Calculated properties

We ran WC on TiNbAlN [P-6m2] and found that its density of states within about 0.4 eV of the Fermi energy is 0.452 states/eV per atom. We ran DFT-LDA on the point defect Zn_Pt (q = 0) in Pt2PdZn4 [I4/mmm, #139] (28-site supercell) and found that its density of states within about 0.4 eV of the Fermi energy is 0.297 states/eV per atom. When the point defect Ru_Cu (q = 0) in NbRu2Cu [P4/mmm, #123] (32-site supercell) is calculated with HSEsol, the density of states within about 0.4 eV of the Fermi energy is 0.569 states/eV per atom. When WTiMo2Se8 [Imm2, #44] is calculated with HSE06 hybrid DFT, the density of states within about 0.4 eV of the Fermi energy is 0.201 states/eV per atom. We ran HSE06 hybrid DFT on a neutral Cu vacancy in Cu3In7 [Im-3m] (40-atom cell) and found that its density of states within about 0.4 eV of the Fermi energy is 0.324 states/eV per atom. When Mg2Sc3Ag [P4/mmm, #123] is calculated with r2SCAN meta-GGA, the density of states within about 0.4 eV of the Fermi energy is 0.928 states/eV per atom. We ran r2SCAN+rVV10 on CdSnBi2 [I-42d, #122] and found that its density of states within about 0.4 eV of the Fermi energy is 0.141 states/eV per atom. When the point defect V_Ni (q = 0) in Ni4AuIn [F-43m, #216] (24-site supercell) is calculated with r2SCAN+rVV10, the density of states within about 0.4 eV of the Fermi energy is 0.847 states/eV per atom and the max. atomic spin moment ms is 0.578 Bohr magnetons.